Computed values

DD-RSH-CAM run on CuAu-ordered GaAlAs2 (P-4m2), Pb on Al's site, an ordered alloy finished: shortest Pb–As bond length, q = +1 = 2.65 Å, distance of the Pb atom from the lattice site, charge +1 = 0.02 Å, shortest Pb–As bond length, q = -1 = 2.79 Å, distance of the Pb atom from the lattice site, charge -1 = 0.53 Å